DFT results

According to RPBE, an isolated Co adatom on Mo(100) (remark: the same calculation in r2SCAN+rVV10 missed its lab check on barriers; the program warned about an electronic state; functionals disagree on its spin) has a hopping diffusion barrier in the easiest direction of 0.960 eV, a hopping diffusion barrier in the second easiest direction of 1.014 eV and a barrier for exchange with a surface atom of 1.018 eV.
According to DFT (LDA), an R-type MoS2 homobilayer switching from AbA BcB to AbA CaC stacking by interlayer sliding (in-plane lattice strained -4% along both axes, site letters run upward, cations lowercase and anions uppercase) (remark: not checked against measurements) has a lattice constant (fixed at the lone layer's with this strain) of 2.996 Å, a change in the electrostatic potential step (vacuum above minus below) of 125.6 mV, a switchable 2D polarization (half the magnitude of the change in the vertical dipole per area) of 0.556 pC/m, a sliding barrier of 15.80 meV per unit cell, a sliding barrier per area of 2.033 meV/Å² and a peak interlayer shear stress of 603 MPa.
According to DFT-r2SCAN, the nonpolar orthorhombic Pbcn polymorph of HfO2 at an Y cation fraction of 6.25% and a compensating O-vacancy site fraction of 1.56% (unstressed, disorder represented by a single Hf30Y2O63 quasirandom cell) has a shortest edge of the pseudocubic cell of 4.942 Å, a middle edge of the pseudocubic cell of 5.234 Å and a longest edge of the pseudocubic cell of 5.716 Å.
At the rev-vdW-DF2//r2SCAN+rVV10 level, the reaction Ti(CF3COO)4* + 4 H* (on O) → Ti vacancy holding 4 H + Ti(CF3COO)4(g) at a top Ti atom (originally bonded to 5 O) on pristine rutile TiO2(110) (1.15 nm² surface cell) (remark: not checked against measurements; a state may be metastable; crowded by its periodic images; sensitive to the slab's thickness) shows a desorption energy of the etch product of 3.52 eV.
According to a collision-limit estimate on CCSD(T)//PBE0-D3(BJ), the gas-phase reaction Cr(CO)5(N2) → Cr(CO)5 + N2 (remark: not checked against measurements) has a log10 of an upper bound on the high-pressure rate constant in s⁻¹ (200 °C) of 7.6, a log10 of an upper bound on the high-pressure rate constant in s⁻¹ (300 °C) of 9.3 and a log10 of an upper bound on the high-pressure rate constant in s⁻¹ (400 °C) of 10.6.
At the transition-state theory with Eckart tunneling on ωB97M-V//ωB97X-D3(BJ) level, the gas-phase reaction HfCpCl3 + Si(NH2)4 → Hf(NH2)Cl3 + Si(NH2)3(cyclo[CHCHCHCHCH]) (second reactant: a molecular model of an amino group; surface modeled: silicon nitride) (remark: not checked against measurements; another of the model's groups binds in the highest saddle, which may lie too low) shows a log10 of the reaction probability per collision (100 °C, high-pressure limit) of -19.9, a log10 of the reaction probability per collision (200 °C, high-pressure limit) of -17.3, a log10 of the reaction probability per collision (300 °C, high-pressure limit) of -15.6 and a log10 of the reaction probability per collision (400 °C, high-pressure limit) of -14.4.
According to r2SCAN-D4//ωB97X-D3(BJ), the gas-phase dissociative ionization e⁻ + SiMe3(StBu) → SiMe2(StBu)⁺ + CH3 + 2 e⁻ (remark: not checked against measurements) has a thermochemical threshold energy at 0 K of 9.38 eV.
According to LAK on r2SCAN geometries, a Ga atom (bonded to 5 O; to 6 O without the defect; 2.45 Å from the defect) at an O vacancy holding one H (charge -1; as H on metal; the missing O was bonded to 1 In, 2 Ga and 1 Zn; nearest metals Zn at 1.8 Å, Ga at 2.2 Å, Ga at 2.4 Å, In at 2.5 Å and Ga at 2.9 Å) in InGaZnO4 (amorphous) (remark: such values missed their lab check; a learned potential made the glass; it may ionize in a larger cell; metals trap two of the electrons, and in HSE06 such forms are almost never as stable as charge +1; includes a lasting rearrangement of the glass) has a quadrupole coupling C_Q of ⁷¹Ga of 28.0 MHz.
According to r2SCAN+rVV10//rev-vdW-DF2, the reaction (CH3)2NNH2* → CH3N(CH2)NH2* + H* on Mo/N-terminated β-Mo2N(001) (remark: the same calculation in rev-vdW-DF2 missed its lab check) has an activation barrier from the adsorbed reactant of 0.68 eV and an energy of the transition state relative to the gas-phase reactant of -1.35 eV.
According to r2SCAN+rVV10, polar orthorhombic (Pca21) HfO2 with uncompensated vacancies on 3.12% of the O sites (clamped to the polar phase's (001) plane at 0% biaxial strain, in its own lowest orientation, Hf32O62 cell) has an effective coordination number of Hf of 6.6, a mean bond length of Hf of 2.129 Å, an effective coordination number of O of 3.4 and a mean bond length of O of 2.128 Å.
At the PBEsol ΔSCF on r2SCAN+rVV10 geometries level, an O atom (bonded to C, and to Si of the surface) of intact adsorbed butanal on dried amorphous SiO2 surface with strained, exposed Si and a free OH density of 1.4 nm⁻² (areal coverage of 0.69 per square nanometer) (remark: its lab check passed, but had no case like this; one small patch, and a learned potential made the glass; the surface is metastable, as it has a lower form; at best metastable, as a reacted form is lower; less sure, as electrons probably drifted into a level that the hole pulls down) shows a core-level O 1s binding energy (from the vacuum level of the adsorbate-free surface, calibrated to one measured line) of 540.55 eV and a core-level O 1s binding-energy shift (relative to the substrate's own line) of 2.37 eV.
At the transition-state theory on r2SCAN+rVV10 level, the reaction [C2H3O2]* + MoOF4 → F* + [C2H3O2]MoOF3* at a full inhibitor layer of acetic acid (bound by AcOH + OH* → C2H3O2* + H2O; 5.4 per nm²), less one molecule per cell, on amorphous Al2O3 with 7.2 OH per nm² (1.11 nm² cell, gas at 10 Pa) (remark: not checked against measurements; an unconfirmed saddle; in the adsorbed product the ligand only bridges to the surface; one patch of a glass that a learned potential made; the product can fall back, so it assumes a further step that takes 1 s; the reference layer relaxed to a lower form; the slab has a lower form; with estimated vibrations) shows a log10 of the net rate per site in s⁻¹, ignoring competing reactions (250 °C) of -6.4, a log10 of the net rate per site in s⁻¹, ignoring competing reactions (400 °C) of -8.1 and a log10 of the net rate per site in s⁻¹, ignoring competing reactions (550 °C) of -9.2.
According to DFT-r2SCAN, amorphous quaternary In-Ga-Sn-O oxide, In:Ga:Sn = 4:1:1 by atom count (remark: a learned potential made the glass; not checked against measurements) has a share of Ga atoms with coordination number 4 of 48 %, a share of Ga atoms with coordination number 5 of 43 % and a share of Ga atoms with coordination number 6 of 8 %.
According to r2SCAN on HSE06 geometries, the N_i defect in beta-Si3N4 (charge 0, spin 1/2, about Cs symmetry, nucleus: N with 1 N at 1.31 Å and 2 Si at 1.68 to 1.83 Å, part of the defect and with the most spin) has a quadrupole coupling eQVzz/h of ¹⁴N of -3.70 MHz and a net spin on the atom (in its Voronoi cell) of 0.453 electrons.
At the B2GP-PLYP-D3(BJ)//ωB97X-D3(BJ) level, the gas-phase dissociative ionization e⁻ + SbMe2(iPr) → SbMe2 + iPr⁺ + 2 e⁻ (remark: not checked against measurements) shows a thermochemical threshold energy at 0 K of 9.55 eV.
At the ωB97M-V//ωB97X-D3(BJ) level, gaseous Mo(allyl) (name: (allyl)molybdenum) shows a Mo 4d share of the orbital emptied by vertical ionization of 60 %, a C 2p share of the orbital emptied by vertical ionization of 29 %, a Mo 5s share of the orbital emptied by vertical ionization of 5 %, a H 1s share of the orbital emptied by vertical ionization of 5 % and a root-mean-square radius of the orbital emptied by vertical ionization of 1.6 Å.
At the a collision-limit estimate on ωB97M-V//PBE0-D3(BJ) level, the gas-phase reaction [V(NH2)4]2 → 2 V(NH2)4 (remark: not checked against measurements; spin-contaminated; a ground state's spin is unsure; at the collision or kT/h limit) shows a log10 of an upper bound on the high-pressure rate constant in s⁻¹ (300 °C) of 13.1 and a log10 of an upper bound on the high-pressure rate constant in s⁻¹ (400 °C) of 13.1.
At the HSE06-D3(BJ)//r2SCAN+rVV10 level, the reaction Al* + 3 F* + H2(g) → Al vacancy + AlHF2(g) + HF(g) at a top Al atom (originally bonded to 4 F and 2 O) on amorphous-phase AlOF (restructured surface, 1.39 nm² supercell) (remark: r2SCAN+rVV10 missed its lab check on which materials etch; one site of one small amorphous model) shows an overall reaction energy per atom removed of 6.72 eV.
At the ωB97M-V//ωB97X-D3(BJ) level, the bimolecular oxidative-addition reaction between Co(CO)3(g) and SiH2Cl2(g) producing Co(SiH2Cl)Cl(CO)3(g) (remark: this method missed its lab check on transition metals' reaction enthalpies) shows a reaction enthalpy at 298 K of -37.7 kJ/mol, a Gibbs energy of reaction at 100 °C and 1 bar of 23.4 kJ/mol, a Gibbs energy of reaction at 200 °C and 1 bar of 40.3 kJ/mol, a Gibbs energy of reaction at 300 °C and 1 bar of 57.1 kJ/mol and a Gibbs energy of reaction at 400 °C and 1 bar of 73.8 kJ/mol.
At the LDA on r2SCAN+rVV10 geometries level, a short-circuited metal-insulator-metal stack (metal: Ni(111), insulator: wurtzite GaN(0001)) (t_FE = 8 cation layers, Ni (FCC) strained to match the FE, single domain, abrupt metal/FE interfaces) (remark: the same calculation in HSE06 missed its lab check; in GaN, electron barriers came out too high and hole barriers too low) shows an electron barrier (interface that the polarization points away from) of 0.69 eV, an electron barrier (interface that the polarization points toward) of 1.14 eV, a hole barrier (interface that the polarization points away from) of 1.25 eV and a hole barrier (interface that the polarization points toward) of 0.80 eV.
At the r2SCAN with HSE06 band edges level, the Ti_Sc defect in ScAl7N8 (space group Cm) (alloy with an ordered atomic arrangement) (remark: less sure for a partly filled d or f shell; the host's gap may be too narrow; this method missed its lab check) shows a transition level above valence band (+1/0) of 4.14 eV, a transition level below conduction band (+1/0) of 1.20 eV, a transition level above valence band (0/-1) of 5.18 eV and a transition level below conduction band (0/-1) of 0.17 eV.
At the DFT-r2SCAN level, an In atom (bonded to 6 O; to 5 O without the defect; 3.74 Å from the defect) at an O vacancy holding one H (charge +1; as H on metal; the missing O was bonded to 3 Ga and 1 Zn; nearest metals Ga at 1.8 Å, Ga at 2.2 Å, Ga at 2.3 Å, Zn at 2.3 Å and Ga at 2.9 Å) in amorphous phase of In-Ga-Zn-O with 1:3:2 cation stoichiometry (remark: such values missed their lab check, which had only other elements; a learned potential made the glass) shows a quadrupole coupling C_Q of ¹¹⁵In of 243 MHz and a field-gradient asymmetry η of 0.46.
According to scalar-relativistic r2SCAN, a two-atom system of uncharged Sn and Hf in free space (lowest state found, E(AB) − E(A) − E(B)) (remark: not checked against measurements; lacks spin-orbit coupling, which matters here) has an interaction energy (1.1 Å apart) of 176.6 eV, an interaction energy (1.2 Å apart) of 116.7 eV, an interaction energy (1.3 Å apart) of 77.25 eV, an interaction energy (1.4 Å apart) of 51.05 eV, an interaction energy (1.5 Å apart) of 33.68 eV and an interaction energy (1.6 Å apart) of 22.00 eV.
According to DFT-r2SCAN, an O atom (bonded to 3 In; 3.06 Å from the defect) at an O vacancy holding one H (charge +1; as H on metal; the missing O was bonded to 2 In, 1 Ga and 1 Zn; nearest metals In at 2.1 Å, Zn at 2.2 Å, In at 2.2 Å, Ga at 2.4 Å and In at 3.6 Å) in amorphous phase of In-Ga-Zn-O with 10:1:1 cation stoichiometry (remark: such values missed their lab check; a learned potential made the glass) has a quadrupole coupling C_Q of ¹⁷O of 4.06 MHz and a field-gradient asymmetry η of 0.61.